Calculated properties

Au3Mg2Y3Zn [Amm2, No. 38] was studied in DFT (PBEsol), where its V/N equals 21 Å^3/atom. Within r2SCAN meta-GGA, Ta2Mo5 [I4/mmm] is found to have an E_form of -0.2 eV per atom. the Ag3Ca4Rh (10-10) surface [R-3m, No. 166] (5.8 Å thick film) was studied in r2SCAN meta-GGA, where its mean NN distance equals 2.837 Å, its slab thickness between the outermost nuclei equals 4.951 Å and its shortest nearest-neighbor distance equals 2.642 Å. Within N12, As on the Si site in C40 Si2W (1 out of 18) is found to have a ΔE_sub of 1.7 eV. Within DFT (PBEsol), Ga on the Si site in Cu2FeS4Si [Pmn21, No. 31] (1 out of 4) (remark: doubtful: the moment doesn't fit the electron count, so bands are partly filled on this k-mesh) is found to have a cell spin magnetic moment of 16.78 μB and a maximum atom-resolved spin moment of 3.092 μB. Within DFT (PBEsol), a thin film exposing the (001) face of Au2Cu3 (thickness ≈ 15 Å, Ag substituted for the outermost Au) is found to have a mean NN distance of 2.558 Å, a geometric thickness (center to center of the outermost atoms) of 12.73 Å and a nearest-neighbour separation between a substitutional atom and the host film of 2.640 Å. N substituting for O in MoOCl3 [C2] (1 in 6) was studied in PBEsol+DMFT, where its highest long-lived on-site d-electron moment in the paramagnetic (PM) phase equals 0.878 μB and its maximum short-time (τ = 0) d-shell moment equals 1.725 μB. Within r2SCAN meta-GGA, I on the Se site (site 4 of 6) in OSe3Te [P1, No. 1] (1 out of 18) is found to have a unit cell dimension a of 4.284 Å, a unit cell dimension b of 6.347 Å, a unit-cell parameter c of 11.10 Å, a ⟨d⟩ from the doped site to its 2 NNs of 3.210 Å and an atomic volume change ΔΩ/Ω0 of 4.168 %. Within SevenNet-l3i5 (machine-learned potential), AlF6In2 [C2/m, No. 12] is found to have a min. optical phonon freq. at Γ (imag. as negative) of 18.03 1/cm. A neutral O vacancy (next to 1 Ta and 2 V) in VTaO4 [I-4m2] (30-atom cell) was studied in r2SCAN meta-GGA, where its N(E) within ~0.4 eV of EF equals 0.209 states/eV per atom, its spin polarization ratio near the Fermi energy equals 72.78 %, its cell spin magnetic moment equals 11.52 μB and its maximum atom-resolved spin moment equals 1.863 μB. Within DFT (PBEsol), Au on the Sn site in rutile O2Sn (doped with 12.5% gold) (remark: doubtful) is found to have a theoretical largest energy gap near the Fermi level of 0.473 eV. When undoped O2Sn (P42/mnm) is measured, the band gap is 3.5 eV (approximate). Within HSE06+D3, Mo2SSe2Te [C2/m, No. 12] is found to have a theoretical smallest direct gap of 1.740 eV. Sn on the Ge site (site 2 of 3) in Ge4Nb3Ti3 [C2, No. 5] (1 out of 12) was studied in HISS, where its N(E) within ~0.4 eV of EF equals 0.288 states/eV per atom. Sc on the W site in monoclinic P2W (doped with 16.7% scandium) was studied in r2SCAN meta-GGA (remark: doubtful: the average over energy may be far from the value at the Fermi level itself, and can even change the other way), where its N(E) within ~0.4 eV of EF equals 0.284 states/eV per atom. Within HSEsol, Mg on the Zn site in AuZnZr2 [I4/mmm, No. 139] (1 out of 8) is found to have a N(E) within ~0.4 eV of EF of 0.797 states/eV per atom. Within HSEsol, the Cl4HgK2 (001) surface [C2/m, No. 12] (20.6 Å thick film) is found to have an IP of 6.8 eV.